Simulation summary

trigonal Al1 B2 N3 in P3m1, at 2.5 GPa; r2SCAN meta-GGA; volume: 7.3 Å³/atom
KRb2Cu3As2 in R-3m; DFT (PBEsol); volume: 25.7 Å³/atom
hexagonal Hf2 In1 N1 in P63/mmc, +3% biaxial strain in the (11-20) plane; DFT (PBEsol); lowest optical phonon at the zone centre (negative if imaginary): 44.93 cm⁻¹
monoclinic ordered Zn0.5Hg0.5S0.5Se0.5 in Cc; Stillinger-Weber (force field); bulk modulus: 70 GPa
rhombohedral Ca2 Cu1 Pt3 in R-3m; r2SCAN meta-GGA; density of states within about 0.4 eV of the Fermi level: 0.463 states/eV per atom; shear modulus (Hill average): 55.09 GPa; Young's modulus (Hill average): 144.7 GPa; highest zone-centre vibration of the computed cell: 241.2 cm⁻¹; Poisson's ratio (Hill average): 0.313; longitudinal speed of sound in a polycrystal: 4.254 km/s
orthorhombic Ag1 Nb1 Ru3 Ti1 in Amm2; MACE-MPA-0 (machine-learned potential) (remark: without LO-TO splitting); highest zone-center phonon frequency: 240 cm-1
monoclinic Br2 F1 Nb1 O1 in C2; r²SCAN+D3(BJ); formation energy: -2.18 eV/atom
orthorhombic S4 Si1 Sr2 in Ama2; r2SCAN meta-GGA; formation energy: -1.82 eV/atom
trigonal Al2 As1 In4 Sb5 in P3m1, +2% biaxial strain in the (0001) plane; r2SCAN meta-GGA; energy relative to the unstrained cell: 7.874 meV/atom; mean in-plane stress, positive in tension: 1.904 GPa
tetragonal In1 O1 Sc1 Y2 in P4/mmm; DFT (PBEsol); density of states within about 0.2 eV of the Fermi level: 0.666 states/eV per atom; shear modulus (Hill average): 55.80 GPa; Young's modulus (Hill average): 139.8 GPa; elastic constant C11: 172.5 GPa; elastic constant C12: 33.67 GPa; elastic constant C13: 67.16 GPa
rhombohedral ordered GaAs0.6Sb0.4 in R3m; HSE06 hybrid DFT (remark: doubtful: it includes the strain energy of another functional's geometry); formation energy: -0.34 eV/atom
tetragonal Ba2 Br2 Mg1 S2 in I4/mmm; MGGAC; mean electron effective mass: 0.77 m_e
tetragonal Au1 Fe2 Pd3 in P4/mmm; DFT (PBEsol); elastic constant C13: 158.9 GPa; elastic constant C33: 253.5 GPa; elastic constant C44: 85.63 GPa; largest spin moment on one atom: 3.009 μB; Poisson's ratio (Hill average): 0.340; longitudinal speed of sound in a polycrystal: 4.768 km/s
monoclinic Ge1 Se2 Sr1 in Cm; r²SCAN0; computed smallest direct gap: 2.658 eV
Rb2LuSbTe4 in P2/m; MGGAC (remark: doubtful); mean electron effective mass: 0.27 m_e
rhombohedral F6 Hf1 Sr1 in R-3m; DD-r²SCANH; computed smallest direct gap: 12.21 eV